| crystal | system | functional | remark | result |
|---|---|---|---|---|
| bare Cu(111) | reaction C4H4N* + H2O → pyrrole + OH* at a full inhibitor layer of pyrrole (bound by pyrrole → C4H4N* + ½ H2; 4.0 per nm²), 1.48 nm² cell | rev-vdW-DF2//r2SCAN+rVV10 | r2SCAN+rVV10 missed its lab check on layers' densities and losses; includes a rearrangement of the surface | activation barrier (from the adsorbed state) 0.22 eV |
| hydroxylated cubic bixbyite In2O3(111) (3.4 bridging OH/nm²) | surface In atom (bonded to 5 O; 1.7 Å below the surface's top heavy atom; one of 3 alike) | HSE06 ΔSCF on r2SCAN+rVV10 geometries | - | core-level In 3d5/2 binding-energy shift (relative to the substrate's own line) 0.56 eV |